HgZn4BeTe6 (P-42_1m); G0W0 from r2SCAN (with r2SCAN's spin-orbit coupling added); calculated direct QP gap (G₀W₀+SOC): 2.02 eV; calculated E_g,dir − E_g (G0W0+SOC): 0.00 eV
MnTiN2 (I4_1/amd); r²SCAN; volume per atom: 10 Å³/atom
CaZnS2 (Pna21); HSE06; calculated direct gap E_g^dir: 3.91 eV
Ti13W2O32 (Pmm2); r2SCAN+U; volume per atom: 11 Å³/atom
Ag3WAsSe3 (R3m); r2SCAN+rVV10; total magnetic moment per atom: 0.0 μ_B/atom
KSr2ThCu3Zn (P3m1); r2SCAN+rVV10; modulus of rigidity: 6 GPa; E-modulus: 18 GPa
InGaI3 (P2_1/c); r2SCAN+rVV10; modulus of rigidity: 6 GPa; E-modulus: 15 GPa
Ca2Cu6Pt7AuO24 (P-1); r²SCAN; density: 9.41 g/cm3; E_hull (compound itself excluded from the hull): 60 meV atom⁻¹; E_coh per atom: 4.35 eV per atom; density of states at the Fermi energy: 0.04 per eV per atom
Tb3Pd3Ga8 (Cmcm); r²SCAN; heat of formation: -0.8 eV per atom
Zn2Hf4N3 (P6_3/mmc); r²SCAN; bulk elastic modulus: 175 GPa
CuGaSnSeS3 (Pc), point defect P_S; the study of a defect (r2SCAN, against HSE06's band edges); dopant formation energy at mid-gap: 1.31 eV
Li2Pt3B (P4_332); r²SCAN; calculated energy gap: 0.0 eV [lab value: band gap 0 eV (a metal, no gap)]
CsTaW3O12 (R-3); HSE06; total magnetic moment per atom: 0.0 μ_B/atom
BaNi7Sn12 (Im-3); r²SCAN; volume per atom: 22 Å³/atom
Nb15WC16 (Im-3m); r²SCAN; bulk elastic modulus: 317 GPa
KIn2VN4 (P3121); r²SCAN; density: 5.23 g/cm3; E_hull (compound itself excluded from the hull): 123 meV atom⁻¹; E_coh per atom: 4.09 eV per atom
MgZnO2 (Pna2_1); r²SCAN; heat of formation: -2.2 eV per atom
antiperovskite Sr3PbO, (110) surface, slab: large; RPBE; E_ad of N using RPBE: 0.38 eV
SrSn2Bi (R-3m); r2SCAN+rVV10; volume per atom: 30 Å³/atom
TiVO4F·H2O (P1); r2SCAN+D4; modulus of rigidity: 31 GPa; E-modulus: 76 GPa
Ge31MoTe8Se24 (Cm); HSE06; calculated energy gap: 0.0 eV
Sr2LaCuNi2Te2O12 (P2_1); r2SCAN+U; bulk elastic modulus: 107 GPa
Pt2GaGe (P21/m); r²SCAN; bulk elastic modulus: 152 GPa
InTa3Se6 (P-62m), (0001) surface; r2SCAN+rVV10; WF: 4.3 eV